According to r2SCAN+D4, monoclinic As2Se3 in P21/c has an E_exf of 17.6 meV/Å², an ionisation energy of a free-standing layer of 5.699 eV, an areal magnetization of an isolated monolayer of 0 μB per nm², a calculated minimum vertical gap of the isolated monolayer minus its band gap of 0.19 eV and a calculated ΔE_g (free-standing 1L − bulk) of 0.51 eV. At the r2SCAN+D4 level, HoSbTe3 in R-3m, no. 166 shows an E_exf of 14.1 meV/Å². According to r2SCAN+D4, AsSe2 in C2, no. 5 has an E_exf of 15.83 meV/Å². According to r2SCAN+rVV10, Bi3SbS6 in P2_1/m, no. 11 has an E_exf of 50.2 meV/Å². According to r2SCAN+rVV10, UGeTe4 in Cmc2_1, no. 36 has an E_exf of 26.32 meV/Å². According to r2SCAN+rVV10, LaFeB in P4/nmm, no. 129 has an E_exf of 73.32 meV/Å². At the r2SCAN+rVV10 level, FeZrCl6 in P-31c, no. 163 shows an E_exf of 12.2 meV/Å². At the vdW-DF-cx level, InAsTe3 in P2_1/m, no. 11 shows an E_exf of 24.2 meV/Å².